cobalt monosilicide (CoSi) (space group P2$_1$3), B trapped at a vacancy of Co, relative to the vacancy-free host, B adjacent to 3 Co and 4 Si, B$_2$H$_6$ as B source and H$_2$ as by-product, pure Co as reservoir for the removed Co by r2SCAN+rVV10 on rescaled r2SCAN geometries (remark: not checked against measurements) => solution energy E$_{sol}$ excluding zero-point energy 3.86 eV, energy of dissolution (r2SCAN ZPVE included) 3.49 eV
Ti$_2$AlN (space group P6$_3$/mmc), carbon interstitial (C$_{\mathrm{i}}$), most stable site, C takes a site of N and pushes that atom out, C next to 6 Ti, host N displaced off the lattice sites, C taken from diamond by RPBE on rescaled r2SCAN geometries (remark: not checked against measurements; the lowest interstitial has a host atom off its site, which may take a high barrier to reach; in the undisturbed crystal it would dissolve less, bind to vacancies more strongly and perhaps move faster) => solution energy E$_{sol}$ excluding zero-point energy 0.45 eV
OsAl (space group Pm-3m), Sn on Os's site, rich limits set by the pure elements or spontaneous vacancies, ignoring other compounds by DFT-r2SCAN (remark: not checked against measurements) => defect formation energy of dissolved Sn, Os-rich chemical potentials, bulk Sn reference 1.24 eV, defect formation energy of dissolved Sn, Al-rich chemical potentials, bulk Sn reference 0.36 eV
tantalum(III) nitride (TaN) (space group P$\bar{6}$2m), osmium interstitial (Os$_{\mathrm{i}}$) by optB86b-vdW on r2SCAN geometries (remark: not checked against measurements; may not be converged with the cell's size) => E$_{sol}$(Os) vs. bulk Os 8.54 eV
RuSi (space group Pm-3m), interstitial Pt by optB86b-vdW on r2SCAN geometries (remark: not checked against measurements; it pushes an atom of Si off its site) => E$_{sol}$(Pt) vs. bulk Pt 7.16 eV
titanium(IV) carbide (TiC) (space group Fm$\bar{3}$m), S trapped at a vacancy of C, S uptake from H$_2$S with H$_2$ evolution, at a site bordered by 6 Ti, counting the cost of creating the vacancy by moving one C to its elemental phase by DFT-r2SCAN (remark: not checked against measurements) => solution energy E$_{sol}$ excluding zero-point energy -0.07 eV, E$_{sol}$ (with ZPE) -0.13 eV
trinickel silicide (Ni$_3$Si) (space group Pm$\bar{3}$m), gold at the silicon position (Au$_{\mathrm{Si}}$), element-rich limits at μ$_i$ = μ$_i$(pure element) or where a vacancy formation energy reaches zero, other compounds neglected by RPBE on r2SCAN geometries (remark: not checked against measurements) => defect formation energy of dissolved Au, Ni-rich chemical potentials, bulk Au reference 1.12 eV, defect formation energy of dissolved Au, Si-rich chemical potentials, bulk Au reference 2.82 eV
titanium diboride (TiB$_2$) (space group P6/mmm), indium at the titanium position (In$_{\mathrm{Ti}}$) by RPBE on r2SCAN geometries (remark: not checked against measurements; may not be converged with the cell's size) => dissolution energy of In with elemental bulk In and Ti as reference states 6.79 eV
gold dialuminide (AuAl$_2$) (space group Fm$\bar{3}$m), cadmium at the gold position (Cd$_{\mathrm{Au}}$) by PBEsol on r2SCAN geometries (remark: not checked against measurements) => dissolution energy of Cd with elemental bulk Cd and Au as reference states 2.12 eV
nickel disilicide (NiSi$_2$) (space group Fm$\bar{3}$m), beryllium interstitial (Be$_{\mathrm{i}}$) by optB86b-vdW on r2SCAN geometries (remark: not checked against measurements) => E$_{sol}$(Be) vs. bulk Be 2.40 eV
RuTi (space group Pm-3m), Cd on Ru's site by RPBE on r2SCAN geometries (remark: not checked against measurements) => dissolution energy of Cd with elemental bulk Cd and Ru as reference states 2.56 eV
TaC (space group Fm-3m), P trapped at a vacancy of C, P next to 6 Ta, including the vacancy's formation, P taken from PH3 with release of H2, removed C referred to the pure element by PBEsol on rescaled r2SCAN geometries (remark: not checked against measurements) => solution energy E$_{sol}$ excluding zero-point energy 2.02 eV, energy of dissolution (r2SCAN ZPVE included) 1.87 eV
ZrC (space group Fm-3m), Ge on Zr's site by optB86b-vdW on r2SCAN geometries (remark: not checked against measurements) => dissolution energy of Ge with elemental bulk Ge and Zr as reference states 6.58 eV
extra Co atom in amorphous sp²-bonded BN, charge state q = -1, electron chemical potential at midgap, average over the cells' most stable sites by PBEsol on r2SCAN geometries (remark: not checked against measurements; the glass is a bond-switching model; the guest binds to a flaw of the glass in some cells; the glass settled further in some cells) => solution energy with bulk cobalt as the reference state 1.49 eV, insertion energy relative to an isolated Co atom -4.33 eV
amorphous SiOₓ with x = 1.5 (modelled as Si44O66), one N2 molecule, at one cell's lowest site, centred 3.02 Å from the nearest atom of the undisturbed glass, closest contact N to O 2.94 Å by rev-vdW-DF2 on r2SCAN+rVV10 geometries (remark: not checked against measurements; the glass is a bond-switching model) => gas insertion energy E$_{ins}$ (w.r.t. the free gas, negative for binding) -0.19 eV
Ta4N5 (space group I4/m), Ge on N's site, the lowest of the inequivalent sites, rich limits set by the pure elements or spontaneous vacancies, ignoring other compounds by DFT-r2SCAN (remark: not checked against measurements) => defect formation energy of dissolved Ge, Ta-rich chemical potentials, bulk Ge reference 3.40 eV, defect formation energy of dissolved Ge, N-rich chemical potentials, bulk Ge reference 4.97 eV
aluminium (Al) (space group Fm$\bar{3}$m), copper on a lattice site (Cu$_{\mathrm{Al}}$) by DFT-r2SCAN (remark: not checked against measurements) => E$_{sol}$(Cu) vs. bulk Cu -0.12 eV
ScAl (space group Pm-3m), Cd on Al's site, rich limits set by the pure elements or spontaneous vacancies, ignoring other compounds by RPBE on r2SCAN geometries (remark: not checked against measurements) => defect formation energy of dissolved Cd, Sc-rich chemical potentials, bulk Cd reference -0.50 eV, defect formation energy of dissolved Cd, Al-rich chemical potentials, bulk Cd reference 0.37 eV
Ta2AlC (space group P63/mmc), B trapped at a vacancy of C, B next to 6 Ta, including the vacancy's formation, B taken from B2H6 with release of H2, removed C referred to the pure element by DFT-r2SCAN (remark: not checked against measurements) => solution energy E$_{sol}$ excluding zero-point energy 0.25 eV, E$_{sol}$ (with ZPE) -0.06 eV
niobium disilicide (NbSi$_2$) (space group P6$_2$22), nickel at the silicon position (Ni$_{\mathrm{Si}}$) by DFT-r2SCAN (remark: not checked against measurements) => dissolution energy of Ni with elemental bulk Ni and Si as reference states 1.00 eV
Rh atom inserted into amorphous In$_2$O$_3$, charge state q = -1, electron chemical potential at midgap, average over the cells' most stable sites by DD-PBE0 on r2SCAN geometries (remark: not checked against measurements; a learned potential made the glass; charge or spin leaves the guest in some cells; an electronic state is unsure) => insertion energy relative to an isolated Rh atom -2.33 eV
Mo$_3$Al (space group Pm$\bar{3}$n), silver at the molybdenum position (Ag$_{\mathrm{Mo}}$), element-rich limits at μ$_i$ = μ$_i$(pure element) or where a vacancy formation energy reaches zero, other compounds neglected by PBEsol on r2SCAN geometries (remark: not checked against measurements) => defect formation energy of dissolved Ag, Mo-rich chemical potentials, bulk Ag reference 2.36 eV, defect formation energy of dissolved Ag, Al-rich chemical potentials, bulk Ag reference 2.04 eV
niobium trialuminide (NbAl$_3$) (space group I4/mmm), sodium at the niobium position (Na$_{\mathrm{Nb}}$), element-rich limits at μ$_i$ = μ$_i$(pure element) or where a vacancy formation energy reaches zero, other compounds neglected by RPBE on r2SCAN geometries (remark: not checked against measurements) => defect formation energy of dissolved Na, Nb-rich chemical potentials, bulk Na reference 3.13 eV, defect formation energy of dissolved Na, Al-rich chemical potentials, bulk Na reference 1.46 eV
Mg atom inserted into amorphous Ti$_{35}$Al$_{15}$N$_{50}$, largest-void insertion with ionic relaxation, mean of the per-site values by RPBE on r2SCAN geometries (remark: not checked against measurements; a learned potential made the glass; an estimate, as the glass settled further at some sites) => solution energy with bulk magnesium as the reference state 0.19 eV